GGA-PBEsol gives a single Nb adatom on bare TiN(111), ending in Ti (unreacted with the surface) (remark: the same calculation in r2SCAN+rVV10 missed its lab check; includes a change of the slab's own moment; the program warned about an electronic state; the slab's magnetism may be an artefact) a binding energy against the free atom (positive if bound) of 5.91 eV. HSE06+D3(BJ)//r2SCAN+rVV10 predicts that a single Ti adatom on bare rutile TiO2(110) (no reaction with the surface) (remark: the same calculation in r2SCAN+rVV10 missed its lab check; the intact adatom is only metastable; the program warned about an electronic state; depends on the slab's thickness) has a binding energy against the free atom (positive if bound) of 4.70 eV. RPBE predicts that an isolated In adatom on the clean, W-terminated WC(0001) surface (no reaction with the surface) (remark: the same calculation in r2SCAN+rVV10 missed its lab check) has a binding energy against the free atom (positive if bound) of 2.30 eV. rev-vdW-DF2 gives a single Au adatom on clean InP(110) (no reaction with the surface) (remark: the same calculation in r2SCAN+rVV10 missed its lab check) a binding energy against the free atom (positive if bound) of 2.37 eV. r2SCAN+rVV10 predicts that a Mn adatom on Al(111) (no reaction with the surface) (remark: this method missed its lab check) has a binding energy against the free atom (positive if bound) of 2.14 eV. r2SCAN+rVV10 gives a single Nb atom adsorbed on monolayer 1T-PtSe2 (surface reaction allowed) (remark: this method missed its lab check; an atom lies within the surface; includes a reaction with the surface) a binding energy against the free atom (positive if bound) of 5.96 eV. r2SCAN+rVV10 gives a single Ti adatom on Ag(111) (unreacted with the surface) (remark: this method missed its lab check) a binding energy against the free atom (positive if bound) of 2.55 eV. RPBE gives a Bi adatom on Pt(111) (no reaction with the surface) (remark: the same calculation in r2SCAN+rVV10 missed its lab check) a binding energy against the free atom (positive if bound) of 3.85 eV.